First-principles data

formula & symmetry & functional & result \\
\hline
Nb$_5$Ru$_6$Ge & Immm & r²SCAN & Bader volume averaged over Nb sites 13.1 Å³; Bader volume averaged over Ru sites 17.6 Å³; Bader volume averaged over Ge sites 13.4 Å³ \\
BaCa5Mg4 & P4/mmm & r²SCAN & PDOS(E$_F$) of barium 5d orbitals per eV per atom of Ba 1.36; PDOS(E$_F$) of calcium 3d orbitals per eV per atom of Ca 0.81 \\
Mn$_3$PtTe$_8$ & R$\bar{3}$m & r²SCAN+rVV10 & PDOS(E$_F$) of manganese 3d orbitals per eV per atom of Mn 0.23; PDOS(E$_F$) of platinum 5d orbitals per eV per atom of Pt 0.15; PDOS(E$_F$) of tellurium 5s orbitals per eV per atom of Te 0.009; PDOS(E$_F$) of tellurium 5p orbitals per eV per atom of Te 0.46 \\
Ca$_2$Ir$_4$Ge$_3$As & P$\bar{4}$m2 & r²SCAN & plasma energy ħω_p 3.80 eV; rms Fermi velocity ⟨v_F²⟩^(1/2) 4.92 ×10⁵ m/s; ρ$_0$ × λ 18.2 ×10⁻¹⁶ Ω m²; plasma frequency along the direction where it is lowest 2.20 eV; maximum plasma energy ħω_p 4.38 eV; product of resistivity and electron mean free path along the most favourable axis 14.1 ×10⁻¹⁶ Ω m² \\